HSE06 with spin–orbit coupling run on monoclinic ordered Mg0.5Cd0.5Se [Cm, monoclinic], hole transport finished: highest power factor over relaxation time (300 K) = 7.0 ×10¹⁰ W/(m K² s), highest power factor over relaxation time (600 K) = 19 ×10¹⁰ W/(m K² s), highest power factor over relaxation time (900 K) = 32 ×10¹⁰ W/(m K² s)
r2SCAN with spin–orbit coupling run on huntite-type TmAl3(BO3)4, hole transport (remark: The holes are so heavy that they may hop rather than move in bands, which the calculation assumes) finished: highest power factor over relaxation time (300 K) = 2.8 ×10¹⁰ W/(m K² s), highest power factor over relaxation time (600 K) = 5.4 ×10¹⁰ W/(m K² s), highest power factor over relaxation time (900 K) = 9.5 ×10¹⁰ W/(m K² s)
r2SCAN with spin–orbit coupling run on AgCuHgSnTe4 [I-4], holes (remark: The undoped crystal's own electrons and holes change the coefficient by 10 μV/K or more up to 10²⁰ per cm³ at 300 K, up to 10²⁰ at 600 K and up to 10²⁰ at 900 K, and the second set's often at heavier doping and lower temperature too. Those values, of which some even have their sign reversed, hang on the overlap, and on giving electrons and holes the same relaxation time. r2SCAN can close a real gap. HSE06 gives these bands a gap of 0.11 eV) finished: highest power factor over relaxation time (with a coefficient of at least 100 microvolt per K, 900 K) = 29 ×10¹⁰ W/(m K² s)
r2SCAN with spin–orbit coupling run on orthorhombic TiSn3O8 [Immm, orthorhombic], hole transport finished: highest power factor over relaxation time (300 K) = 5.1 ×10¹⁰ W/(m K² s), highest power factor over relaxation time (600 K) = 14 ×10¹⁰ W/(m K² s), highest power factor over relaxation time (900 K) = 24 ×10¹⁰ W/(m K² s)